formula	system	theory	remark	result
densified vitreous SiO2	one triplet O2 molecule, bottleneck aperture in one simulation box, ringed by 7 Si and 7 O atoms, centered 1.87 Å from the closest atom of the empty glass, 2.36 Å O-to-O closest contact	rev-vdW-DF2 on r2SCAN+rVV10 geometries	not checked against measurements; the glass is a bond-switching model; the search can miss sites where the gas takes an electron or reacts	permeation activation energy EP (maximum along the most favorable pathway through the glass, measured from the free gas) 2.01 eV; activation energy for diffusion, from the most stable site to the top of the easiest path through the glass 1.79 eV
H-covered Ir(100) at a coverage of 20.4 H atoms/nm², starting from the clean surface	1.18 nm² supercell	rev-vdW-DF2//r2SCAN+rVV10	r2SCAN+rVV10 missed its lab check on level shifts	electron work function 5.23 eV; change in surface work function compared with the surface before modification -0.58 eV
clean (110) facet of W	reaction MoCl5 → MoCl4* + Cl* at a full inhibitor layer of N,N-dimethylaniline (bound by PhNMe2 → C8H10N* + ½ H2; 2.0 per nm²), less one molecule per cell,, at a gas pressure of 10 Pa, in a 1.48 nm² simulation cell	transition-state theory on optB88-vdW//r2SCAN+rVV10	not checked against measurements; with estimated vibrations	log10 of the first-order rate constant for reaction of the adsorbed species, in s⁻¹, at 400 °C 11.8
the reaction HCOOH* → HCOO* + H* on Ru(10-15)	-	optB88-vdW//rev-vdW-DF2	the same calculation in rev-vdW-DF2 missed its lab check	activation energy (Ea) relative to the adsorbed reactant state 0.44 eV; apparent activation energy relative to the gas-phase reactant -0.85 eV
gas-phase reaction P(NMe2)3 + NH3 → P(NH2)(NMe2)2 + HNMe2	-	ωB97M-V//PBE0-D3(BJ)	not checked against measurements; the barrier from the reactants' complex may be much higher	enthalpy of activation, ΔH‡, at T = 298 K for a single step, with separated reactants as the zero of enthalpy 186.1 kJ mol⁻¹; Gibbs free energy of activation at 298 K and 1 bar (one step, relative to separated reactants) 236 kJ mol⁻¹; Gibbs free energy of activation at 500 K and 1 bar (one step, relative to separated reactants) 269 kJ mol⁻¹; Gibbs free energy of activation at 700 K and 1 bar (one step, relative to separated reactants) 301 kJ mol⁻¹
an adlayer of NH2 on Si/Ti-terminated C54-TiSi2(131) (axes a < b < c)	1.11 nm² cell	RPBE//rev-vdW-DF2	not checked against measurements; the surface itself rearranges; at best metastable in rev-vdW-DF2	ΔEf per adsorbate at 14.5 nm^-2 vs. NH3(g) and H2(g), mean 0.36 eV
clean NiSi(010) (Pnma setting, b the shortest axis)	N atom (bonded to 2 N, and to Si of the surface) of intact adsorbed benzotriazole, coverage = 0.89/nm2	r2SCAN on r2SCAN+rVV10 geometries	the thin slab distorts; the surface is metastable, as it has a lower form	initial-state Bader charge of N (no core hole) -0.66 e; net Bader charge of the core-ionized nitrogen atom, core-hole charge included -0.67 e; extra electrons in the adsorbate's Bader volumes with the core hole relative to the ground state (overestimate of charge transfer) 0.64
non-crystalline Si3N4	one N2 molecule, most stable site in a single supercell, center 2.61 Å from the nearest unperturbed host atom, shortest guest–host distance d(N–Si) = 2.21 Å, static	r2SCAN+rVV10	a learned potential made the glass; for the intact gas, which may also react with the glass	harmonic vibrational frequency of the guest's highest mode with the glass atoms frozen 2400 cm-1; 2nd highest harmonic normal-mode frequency of the gas species with the glass network fixed 340 cm-1; guest harm. vib. freq. (3rd highest, glass fixed) 320 cm-1; 4th highest harmonic eigenfrequency of the guest with the glass immobilised 270 cm-1; 5th highest harmonic eigenfrequency of the guest with the glass immobilised 230 cm-1; 6th highest harmonic eigenfrequency of the guest with the glass immobilised 160 cm-1
F-doped silicon oxide (SiOF) with 7 at.% F (amorphous Si36F8O68 model)	reaction Si-F + H2 → Si-H + HF of one molecule with one Si-F bond, at one 1.58 Å bond picked as typical, with the attacked Si bonded to F at 1.58, O at 1.60, O at 1.61 and O at 1.61 Å, and the leaving F to 1 Si, with the molecule beside it, before it reacts	r2SCAN+rVV10	the glass is a bond-switching model	distance of the departing fluorine atom from the attacked silicon atom 1.58 Å; Si–H distance (attacked atom to the molecule's attacking atom) 3.62 Å; distance between the molecule's attacking and transferred hydrogen atoms 0.75 Å; internuclear distance r from the migrating H to the leaving-group F 3.10 Å
reaction Al(C2H5)3Cl* + TiCl3* → Al(C2H5)2Cl* + Ti(C2H5)Cl3* on the Al-terminated Al3Ti(110) surface	-	RPBE//rev-vdW-DF2	-	E_act vs. separately adsorbed reactants 0.76 eV
180° domain wall parallel to (11-20) in SiC (wurtzite, P6_3mc)	armchair inversion domain wall, biaxial strain of -2% normal to the polar axis	r2SCAN+rVV10	not checked against measurements; small changes of the gap are unreliable	computed bandgap (of a single domain, on the supercell's k-mesh) 2.35 eV; computed bandgap (with the walls, on the supercell's k-mesh) 2.54 eV; VBM position relative to the single-domain VBM -0.05 eV; CBM relative to the single-domain CBM 0.14 eV
OH-terminated amorphous Al2O3 (7.2 OH nm⁻²)	reaction O-H* + AlMe3 → O-AlMe2* + CH4 (AlMe3 = trimethylaluminium), surface cell area 1.11 nm²	HSE06-D3(BJ)//r2SCAN+rVV10	not checked against measurements; one patch of a glass that a learned potential made; the slab has a lower form	ΔEr for forming the adsorbed products from the non-interacting reactants -3.57 eV; overall reaction energy, separated reactants to separated products -3.34 eV; by-product desorption energy 0.23 eV
amorphous ternary oxide containing indium and zinc in a mole ratio of 1 to 1	O atom (of a hydroxyl; neighbours In at 2.15 Å (which has 6 O), In at 2.18 Å (6 O), In at 2.54 Å (6 O); H at 0.993 Å; 0.99 Å from the defect) at interstitial H (charge +1; as a hydroxyl; nearest metals In at 2.6 Å, Zn at 2.6 Å, In at 2.7 Å, In at 2.9 Å and In at 3.0 Å), convolved with a 1 eV broadening function, energies calibrated on the observed peak of ZnO	r2SCAN with a full core hole	such values missed their lab check; a learned potential made the glass; includes a lasting rearrangement of the glass	leading-edge position of the O K-edge XAS at σ_abs = 0.25 Mb 533.16 eV; normalized first moment of the O K-edge XAS spectrum over 528–548 eV 539.68 eV; position of the 1st of 3 absorption peaks at the O K edge 534.5 eV; O K-edge NEXAFS peak energy (2nd peak out of 3) 537.3 eV; O K-edge XAS peak energy E_peak (3rd of 3) 539.7 eV
gaseous HfEt(NMe2)	name: (dimethylamido)(ethyl)hafnium	ωB97M-V//ωB97X-D3(BJ)	not checked against measurements; more diffuse functions might bind the anion more	vertical electron detachment energy of the anion 0.17 eV
Mo(110), with half a layer of O in threefold hollows (2×1)	C atom (bonded to 3 H and In; C-In 2.18 Å; one of 2 alike) of intact adsorbed InMe3, coverage 0.89 per nm²	r2SCAN ΔSCF on r2SCAN+rVV10 geometries	its lab check passed, but had no case like this; at best metastable, as a reacted form is lower	Fermi-referenced C 1s XPS binding energy calibrated to a single measured peak 282.75 eV
amorphous indium gallium zinc oxide with an atomic ratio of In:Ga:Zn = 1:1:2	O atom (bonded to 1 In and 3 Zn at 1.94 to 2.20 Å), defect-free, melt-quenched sample 1	HSE06 on r2SCAN geometries	such values missed their lab check; a learned potential made the glass; the sign means little, as η is near 1	nuclear quadrupole coupling constant C_Q of ¹⁷O -1.74 MHz